Calculated properties

crystal	space group	system	expt.	method	remark	result
bcc elemental tantalum	-	(110)-oriented surface, film 14.1 angstroms in thickness	-	DFT-PBE	-	DOS within ~0.2 eV of EF 1.325 states/eV per atom
Bi2Sb2Se3Te3	-	sheet	-	DFT (r2SCAN)	doubtful	valence band maximum below the vacuum level 5.5 eV
ordered Sn0.375Si0.25Ge0.375	Cm, no. 8	-	-	DFT-PBEsol	doubtful: it includes the strain energy of another functional's geometry	ΔEf 0.1 eV per atom
Cu2InGaO4	C2/m	neutral Cu vacancy, 32-atom cell	-	DFT-PBEsol	-	net spin magnetic moment per cell 1 Bohr magnetons; maximum site-projected spin moment 0.127 Bohr magnetons
zinc-blende gallium monophosphide	-	-	smallest direct gap 2.78 eV (298 K, at zone centre)	DFT-PBEsol	-	computed Eg (direct) 1.663 eV
Zr2HfCN2	P-3m1, no. 164	(10-10)-oriented surface, film 11.2 angstroms in thickness	-	DFT-PBE	-	work function φ 3.6 eV
Bi2O2Se	I4/mmm	(101) surface, 3.7 Å film	-	HSEsol	-	electron affinity 3.4 eV
In4TeSeS2	Cm, no. 8	-	-	PBE+D3(BJ)	-	lowest zone-center optical phonon frequency (negative if imaginary) 38.36 1/cm
magnesium metastannate	-	thin (0001)-oriented layer, approx. thickness 10 Å, Cd instead of the outermost Mg	-	HSEsol	-	computed E_gap 3.6 eV
scandium sesquioxide	R-3c, no. 167	(10-11)-oriented surface, film 4.4 angstroms in thickness	-	WC	doubtful: it includes the strain energy of another functional's geometry	surface energy per unit area 1.5 J/m2
ordered WSe1.5Te0.5	Cm, no. 8	-	-	r2SCAN+rVV10	-	computed largest gap near EF 0.969 eV; computed HOMO-LUMO gap 0.969 eV
ZrPtSe3Te	P3m1	neutral Se-on-Pt antisite, 24-atom cell, from the pure elements	-	LAK	doubtful: it includes the strain energy of another functional's geometry	energy of formation 2.6 eV